DFT results

IrPd<sub>5</sub>(11-20) slab (space group P-6m2), slab thickness = 4.1 Å by vdW-DF3-opt2 → density of states within about 0.2 eV of the Fermi level 1.928 states/eV per atom
BaZn<sub>2</sub>Bi<sub>2</sub> (space group P-3m1) by DFT-r2SCAN → formation energy -0.45 eV per atom
Ti<sub>2</sub>NbCo (space group Cmmm) by DFT-PBEsol → bulk modulus 164 GPa
LaPtPdIn (space group P6<sub>3</sub>mc) by r²SCAN+SOC → formation energy -0.94 eV per atom
Zr8C3N4 (space group C2/m), neutral C vacancy (site 2 of 2), 30-atom cell by DFT-PBEsol → density of states within about 0.4 eV of the Fermi level 0.300 states/eV per atom
Co<sub>3</sub>Pt<sub>4</sub>Ni(100) slab (space group I4/mmm), slab thickness = 3.8 Å by DFT-r2SCAN → magnetic moment 1.19 μB per atom
Sc2Ge (space group P4/nmm) by MACE-MPA-0 (machine-learned potential) → lowest optical phonon at the zone centre (negative if imaginary) 96.45 cm⁻¹
La<sub>2</sub>PTe (space group Pmmn) by DFT-PBEsol → density of states within about 0.4 eV of the Fermi level 0.401 states/eV per atom, shear modulus (Hill average) 36.44 GPa, Young's modulus (Hill average) 92.88 GPa, highest zone-centre vibration of the computed cell 260.1 cm⁻¹, Poisson's ratio (Hill average) 0.274, longitudinal speed of sound in a polycrystal 4.377 km/s
TaIr<sub>2</sub>Ga(100) slab (space group I4/mmm), slab thickness = 8.0 Å by rMS-RPBEl → work function 4.76 eV
K<sub>2</sub>TlPO<sub>4</sub>(100) slab (space group Imm2), slab thickness = 11.3 Å by DFT-r2SCAN → ionization energy 4.95 eV
TiMn<sub>2</sub>Cd (space group P4/mmm) by DFT-PBEsol (remark: doubtful) → lattice constant a 4.098 Å, lattice constant c 3.438 Å, density 7.770 g/cm³, mean distance to the nearest neighbour 2.675 Å, mean distance from Mn to its 12 nearest neighbours 2.749 Å
Fe<sub>4</sub>NiAl<sub>3</sub> (space group Cmmm) by HISS → density of states within about 0.4 eV of the Fermi level 0.271 states/eV per atom, spin polarisation near the Fermi level -21.71 %, largest spin moment on one atom 2.821 μB